C segregant at the O-terminated Cu(111)/SiO₂(0001) coincidence interface (SiO₂ as α-quartz), energetically preferred site, 0.66 nm² of interface per solute atom, 4:1 surface cells matched at 0°, mismatch strain of 2.8% and 2.8% taken up by SiO₂ / r2SCAN (remark: an idealized interface, with no sites tried inside the SiO2; a lower, rearranged form isn't counted) / shortest C-Cu distance from the solute: 1.89 angstrom / Bader partial charge of the C impurity atom: -0.94 e / Voronoi atomic volume of segregated C: 8.3 Å^3